Cs2Ag2TiTe4 in P2, #3 | DFT (PBEsol) | unit-cell edge length a: 6.462 Å | unit cell dimension b: 6.443 Å | unit-cell parameter c: 8.128 Å | calculated density: 5.560 g/cm^3 | average nearest-neighbour interatomic distance: 2.926 Å | average distance from Ag to its 4 nearest neighbors: 2.772 Å
Pb7S6Te in R-3m, #166, bismuth dopant on a lead site (site 1 of 4), 4.76% Bi doping | r2SCAN meta-GGA | unit-cell edge length a: 4.285 Å | average bond length at the dopant site (6 nearest neighbors): 3.009 Å | change in cell volume per atom: 0.007 %
In6GaP4As3 in P1, Ge substituting for P (site 1 of 4), 1 in 8 | r2SCAN meta-GGA | unit-cell edge length a: 4.176 Å | unit cell dimension b: 5.959 Å | unit-cell parameter c: 15.21 Å | average bond length at the dopant site (4 nearest neighbors): 2.565 Å | change in cell volume per atom: 0.884 %
Sc3As2S, (010) slab, ≈8-Å-thick layer | DFT (PBEsol) | unit-cell edge length a: 3.765 Å | unit cell dimension b: 11.30 Å | average nearest-neighbour interatomic distance: 2.599 Å | thickness t measured between outermost atomic centres: 5.611 Å